## La5ZnPb3 intermetallic (P6_3/mcm, no. 193), (0001)-plane biaxial strain: +1.6%
DFT-PBEsol results
density of states within about 0.4 eV of the Fermi level: 1.137 states/eV per atom
energy relative to the unstrained cell: 5.734 meV/atom
mean in-plane stress, positive in tension: 1.880 GPa

## ordered Pb2Bi2Se2.5Te2.5 (Pm, no. 6), (001)-plane biaxial strain: +0.8%
r²SCAN+rVV10 results
volume: 32 Å³/atom

## SnHfMoS6 (tin hafnium molybdenum sulfide) (P3m1, no. 156), P = 4 GPa
r²SCAN+rVV10 results
density of states within about 0.2 eV of the Fermi level: 0.182 states/eV per atom

## Ba2LaIrO6 (barium lanthanum iridium oxide) (C2/m, no. 12)
vdW-DF2 results
density of states within about 0.2 eV of the Fermi level: 0.382 states/eV per atom
spin polarisation near the Fermi level: -89.64 %
largest spin moment on one atom: 1.097 μB